| crystal | space group | case | method | result |
|---|---|---|---|---|
| ScBr₃ | - | Se at the Br position (Se_Br) in a sheet, 16.7% Se-doped | HSE | a-axis length 6.753 Å; thickness d from the bottommost to the topmost atom 3.183 Å; average of the 2 shortest interatomic distances from the doping site 2.686 Å; areal strain based on area per atom -0.932 % |
| ZrNi₃S₃ | R-3 | Al at the Ni position (Al_Ni), 1 of 12 replaced | GGA-PBEsol | a-axis length 6.280 Å; c-axis lattice parameter 17.98 Å; average of the 4 shortest interatomic distances from the doping site 2.269 Å; per-atom volume change ΔV/V_0 1.399 % |
| chalcopyrite AgGaSe₂ | - | Cu at the Ga position (Cu_Ga), 1 of 8 replaced | r²SCAN | a-axis length 5.959 Å; c-axis lattice parameter 11.10 Å; average of the 4 shortest interatomic distances from the doping site 2.380 Å; per-atom volume change ΔV/V_0 -0.997 % |
| Li2CaMgCl6 | R3 | - | r²SCAN | a-axis length 6.479 Å; c-axis lattice parameter 17.86 Å |
| ZrWMo₂S₈ | P3m1 | Bi at the Mo position (Bi_Mo) (site 2 of 2), 1 of 8 replaced | r2SCAN+rVV10 | a-axis length 3.317 Å; c-axis lattice parameter 24.67 Å; average of the 6 shortest interatomic distances from the doping site 2.626 Å; per-atom volume change ΔV/V_0 2.668 % |
| Ta₄AlC₃ | P6₃/mmc | Mg at the Ta position (Mg_Ta) (6-fold site), 4.17% Mg-doped | r²SCAN | a-axis length 3.118 Å; c-axis lattice parameter 24.20 Å; average of the 6 shortest interatomic distances from the doping site 2.248 Å; per-atom volume change ΔV/V_0 -0.231 % |
| GeSi₇ | Pmma | - | r²SCAN | a-axis length 3.867 Å; unit-cell edge length b 7.737 Å; c-axis lattice parameter 10.91 Å |
| ZrRhAu | I4mm | Mn at the Rh position (Mn_Rh), 1 of 9 replaced | r²SCAN | a-axis length 3.463 Å; c-axis lattice parameter 8.855 Å; average of the 14 shortest interatomic distances from the doping site 3.033 Å; per-atom volume change ΔV/V_0 0.674 % |